{"formula": "gaseous MoCl5(NHtBu)⁺", "case": "doublet, rearranged, cation of: (tert-butylamido)pentachloromolybdenum", "xc": "ωB97X-D3(BJ)", "remark": "the ion is at best metastable", "Hirshfeld charge on Mo [e]": 0.67, "lowest net atomic charge on Cl from Hirshfeld population analysis [e]": -0.11, "highest net charge on an individual chlorine atom from Hirshfeld population analysis [e]": 0.18, "Hirshfeld spin population on the Mo atom": 0.79, "lowest spin population on an individual chlorine atom from Hirshfeld analysis": -0.01, "maximum Hirshfeld net spin (α − β) at any one chlorine centre": 0.08}
{"formula": "tetragonal (P42/nmc) Hf0.5Zr0.5O2 with Ti on 6.25% of the cation sites", "case": "clamped to the polar phase's (111) plane at -1% biaxial strain, in its own lowest orientation, one quasi-random Hf15Zr15Ti2O64 cell", "xc": "r2SCAN+rVV10", "remark": "not checked against measurements; the tetragonal cell is distorted, and is tetragonal only on average", "mean electronic dielectric constant": 4.94}
{"formula": "O interstitial inside the layer of free-standing monolayer 2H-MoTe2", "xc": "hybrid DFT (HSE06)", "remark": "not checked against measurements", "binding energy of the free neutral atom to the sheet (positive if bound) [eV]": 2.88}
{"formula": "monoclinic HfO2", "sg": "P21/c", "case": "interstitial Mo, charge -1, spin 1/2, about C1 symmetry, nucleus: Mo with 5 O at 2.12 to 2.36 Å and 3 Hf at 2.53 to 2.82 Å, part of the defect and with the most spin", "xc": "r2SCAN on HSE06 geometries", "spin density integrated over the atom's Voronoi cell [electrons]": 0.860}
{"formula": "MeNH2 adsorbed on hydroxylated anatase TiO2(001), with 4.7 terminal OH per nm²", "case": "molecular adsorption, coverage 0.78 nm⁻²", "xc": "HSE06-D3//r2SCAN+rVV10", "remark": "not checked against measurements; the real surface's reconstruction is left out; at best metastable, as a reacted form is lower in r2SCAN+rVV10", "adsorption energy E_ads (negative = exothermic) [eV]": -1.07}
{"formula": "amorphous ternary oxide containing indium and zinc in a mole ratio of 1 to 5", "case": "O atom (of a hydroxyl; neighbours Zn at 2.04 Å (which has 5 O), In at 2.14 Å (5 O), Zn at 2.14 Å (4 O); H at 1.017 Å; 1.02 Å from the defect) at interstitial H (charge -1; as a hydroxyl; nearest metals Zn at 2.3 Å, Zn at 2.3 Å, In at 2.5 Å, Zn at 2.6 Å and Zn at 2.6 Å)", "xc": "r2SCAN ΔSCF", "remark": "a learned potential made the glass; it may ionize in a larger cell; metals trap two of the electrons, and in HSE06 such forms are almost never as stable as charge +1; includes a lasting rearrangement of the glass; without the cell's charged background, about 0.2 eV higher per unit of positive charge", "ΔBE(O 1s) relative to the O mean in the defect-free film [eV]": 1.21}
{"formula": "gaseous GeClI2⁻", "case": "singlet, anion of: chlorodiiodogermyl radical", "xc": "ωB97X-D3(BJ)", "harmonic vibrational wavenumber (mode 1 of 6, in increasing order) [cm-1]": 62, "harmonic vibrational wavenumber (mode 2 of 6, in increasing order) [cm-1]": 93, "harmonic vibrational wavenumber (mode 3 of 6, in increasing order) [cm-1]": 113, "harmonic vibrational wavenumber (mode 4 of 6, in increasing order) [cm-1]": 203, "harmonic vibrational wavenumber (mode 5 of 6, in increasing order) [cm-1]": 213, "harmonic vibrational wavenumber (mode 6 of 6, in increasing order) [cm-1]": 331}
{"formula": "a-SiO2 slab with 4.1 surface OH per nm²", "case": "(cyclopentadienyl)tris(dimethylamido)hafnium adsorbed on a full inhibitor layer of 2,2,6,6-tetramethyl-3,5-heptanedione (enol) (bound by Hthd + OH* → C11H19O2* + H2O; 1.4 per nm²), supercell area of 1.45 nm²", "xc": "transition-state theory on r2SCAN+rVV10", "remark": "not checked against measurements; one patch of a glass that a learned potential made; the reference layer relaxed to a lower form; the slab has a lower form; with estimated vibrations", "Arrhenius activation energy of molecular desorption at 250 °C [eV]": 0.77, "log10 of the desorption prefactor of the molecularly adsorbed species in s⁻¹ at 250 °C": 19.1, "log10[k_des,mol (s⁻¹)] at 150 °C": 9.9, "log10[k_des,mol (s⁻¹)] at 250 °C": 11.7, "log10[k_des,mol (s⁻¹)] at 350 °C": 12.9}